Computed values

Formula  Symmetry  Case  Theory  Remark  Result
m-zirconia  -  point defect Y_Zr, total magnetic moment 2 μB for q = +1 and 1 μB for q = 0, metastable configuration at q = 0  DD-r2SCAN  the same atoms are lower as another defect; the host itself traps this carrier about as well  (1+/0) donor level above the valence band 0.83 eV; donor ionization energy (1+/0) 5.18 eV
rutile tin dioxide  -  point defect Fe_Sn, total magnetic moment 3 μB for q = +1 and 4 μB for q = 0  HISS  this method missed its lab check  (1+/0) donor level above the valence band 0.76 eV; donor ionization energy (1+/0) 3.29 eV
Nb on Se's site in free-standing monolayer 2H-MoSe2  -  -  DFT-HSE06  a charge is only barely stable; such values missed their lab check  acceptor ionization energy (0/1-) 1.89 eV; (0/1-) acceptor level below the conduction band 0.08 eV; (0/-1) charge transition level relative to the vacuum level -3.83 eV
an adatom of Nb on free-standing monolayer 2H-WS2  -  -  dielectric-dependent range-separated hybrid r2SCAN  the same atoms are lower as another defect; such values missed their lab check  (1+/0) donor level above the valence band 1.46 eV; donor ionization energy (1+/0) 1.47 eV; (+1/0) charge transition level relative to the vacuum level -4.97 eV
an adatom of Pt on free-standing monolayer 1T-ZrS2  -  -  rev-vdW-DF2  at one charge the adatom has sunk in, nearly as a split interstitial; such values missed their lab check  (2+/0) transition level above the valence band -0.14 eV; (2+/0) transition level below the conduction band 1.28 eV; (+2/0) charge transition level relative to the vacuum level -6.74 eV
diamond cubic silicon  -  (Se_Si + Pt_Si) complex, total magnetic moment 0 μB for q = +2 and 1 μB for q = +1  DFT-HSE06  -  (2+/1+) double donor level above the valence band 0.29 eV; (2+/1+) double donor level below the conduction band 0.85 eV
tellurobismuthite (bismuth telluride)  -  point defect Hf_Bi  HSE06 + a hydrogenic model with r2SCAN's band mass  spin-orbit coupling matters here, and is left out; less sure for a partly filled d or f shell; this method missed its lab check  (1+/0) donor level above the valence band 0.86 eV; donor ionization energy (1+/0) 0.00 eV
wurtzite AlN  P63mc  Hf on Al's site next to Zr on Al's site, in its lowest form at each charge  DD-r2SCAN  not checked against measurements  acceptor ionization energy (0/1-) 5.53 eV; dε(0/-1)/dP, referenced to the VBM 7 meV/GPa; pressure coefficient of the energy separation from the (0/-1) level up to the CBM 37 meV/GPa
rhombohedral barium titanate  -  point defect Ni_Ba  DD-RSH-CAM  less sure for a partly filled d or f shell; this method missed its lab check  (2+/1+) double donor level above the valence band 0.53 eV; (2+/1+) double donor level below the conduction band 4.66 eV; (1+/0) donor level above the valence band 1.06 eV; donor ionization energy (1+/0) 4.13 eV
alpha-gallium oxide  -  point defect Au_i  r2SCAN with HSE06 band edges  a lower state may be missing; spin-orbit coupling matters here, and is left out; less sure for a partly filled d or f shell; an unsure finite-size correction; the host's gap may be too narrow; the guest may have taken a host atom's site  (5+/4+) transition level above the valence band 1.12 eV; (5+/4+) transition level below the conduction band 3.51 eV; (4+/3+) transition level above the valence band 1.66 eV; (4+/3+) transition level below the conduction band 2.98 eV
inverse spinel zinc orthostannate  P4122  point defect B_O, 8d site, nearest neighbors 2 Zn + 2 Sn, mean bond length 2.11 Å  DD-RSH-CAM  a lower state may be missing; an unsure finite-size correction; the host's gap may be too wide  (5+/3+) transition level above the valence band 2.58 eV; (5+/3+) transition level below the conduction band 2.20 eV
YAG (YAG)  Ia-3d  point defect Se_O  DD-RSH-CAM  an unsure finite-size correction; the carriers may be the host's own; a charge may not be stable; the host's gap may be too wide  (6+/4+) transition level above the valence band 1.80 eV; (6+/4+) transition level below the conduction band 6.28 eV
luzonite-type Ga3AlAs4  -  point defect Cd_Ga, ordered alloy  r2SCAN with HSE06 band edges + a hydrogenic model with r2SCAN's band mass  this method missed its lab check  acceptor ionization energy (0/1-) 0.04 eV; (0/1-) acceptor level below the conduction band 1.63 eV
theta-alumina  -  (Mg_Al + F_O) complex, lowest-energy configuration for each charge state  DD-r2SCAN  not checked against measurements  (1+/0) donor level above the valence band 1.29 eV; dε(+1/0)/dP, referenced to the VBM -9 meV/GPa; pressure coefficient of the energy separation from the (+1/0) level up to the CBM 54 meV/GPa
cubic InAl3P4  P-43m  point defect Ni_i, ordered alloy  DFT-HSE06  a lower state may be missing; less sure for a partly filled d or f shell; a charge may not be stable; the host's gap may be too narrow; this method missed its lab check  (2+/1+) double donor level above the valence band 0.02 eV; (2+/1+) double donor level below the conduction band 2.38 eV
cubic Y2O3  Ia-3  Zr on Y's site, on the Y site with 6 O neighbours at a mean 2.28 Å, net spin 0 μB at charge +1 and 1 μB at charge 0, in a metastable form at charge +1  HISS  this method missed its lab check  (1+/0) donor level above the valence band 5.73 eV; donor ionization energy (1+/0) 0.69 eV